W36Si54C10 in amorphous form, formed by rapid cooling of the melt | DFT-PBEsol (remark: a learned potential made the glass) | min. C–C NN distance 2.67 Å | closest C···W contact 1.94 Å | closest C···Si contact 1.83 Å | min. W–W NN distance 2.52 Å | closest W···Si contact 2.38 Å | min. Si–Si NN distance 2.28 Å